Pt/Os(0001) (single adatom) by r2SCAN+rVV10 → adatom–Os bond length (shortest) at the most stable site 2.53 Å, adatom height at the lowest-energy site, relative to the outermost atom of the clean surface 1.92 Å, Bader charge at the preferred adsorption site -0.36 e, magnitude of the adatom's Hirshfeld magnetic moment (spin only) at the lowest-energy site 0.00 μB, hcp-hollow energy minus fcc-hollow energy -0.246 eV